crystal; theory; remark; calculated Eg (with band tails) [eV]
amorphous silicon yttrium oxynitride (Si0.86Y0.14O1.681N0.166); r2SCAN meta-GGA; a learned potential made the glass; 4.073
a-Si-La-Y-O-N (cation ratio Si:La:Y = 61:22:17, N/(N+O) = 0.37); r2SCAN meta-GGA; a learned potential made the glass; 3.229
a-Si0.58Mg0.37Ti0.05Ox; r2SCAN meta-GGA; a learned potential made the glass; 3.323
amorphous Al70Si30 oxide; r2SCAN meta-GGA; a learned potential made the glass; 4.467
amorphous silicon magnesium scandium oxynitride (Si0.56Mg0.32Sc0.12O1.023N0.398); HSE06 hybrid DFT; a learned potential made the glass; 4.294
a-Si0.74La0.26Ox; r2SCAN meta-GGA; a learned potential made the glass; 4.502
amorphous lanthanum silicon oxynitride (La0.54Si0.46O1.53N0.133); r2SCAN meta-GGA; a learned potential made the glass; 3.836
a-Si0.78Al0.17Ta0.05Ox; HSE06 hybrid DFT; a learned potential made the glass; 5.674